DFT results

clean β-Si3N4(0001) slab, surface N atom (bonded to 3 Si; 0.4 Å below the adsorbate-free surface's top heavy atom; N-Si 1.73 to 1.93 Å) beside reacted MoF6 (split into F3Mo (on N) and 3 × F (on Si)), coverage 0.67 × 10¹⁴ cm⁻² by r2SCAN ΔSCF on r2SCAN+rVV10 geometries (remark: its lab check passed, but had no case like this; the surface is metastable, as it has a lower form; other products may be lower) => core-level N 1s binding energy (from the vacuum level of the adsorbate-free surface, calibrated to one measured line) 402.70 eV, core-level N 1s binding-energy shift (relative to the substrate's own line) 0.06 eV, initial-state part of the N 1s shift (relative to the substrate's own line) 0.35 eV, final-state (screening) part of the N 1s shift (relative to the substrate's own line) -0.29 eV